crystal, symmetry, method, density of electronic states at εF [per eV per atom]
CrAgAl2, "P4/mmm, tetragonal", DFT-r2SCAN, 0.24
Cu3S2Cl2, "P2/m, monoclinic", DFT-r2SCAN, 0.34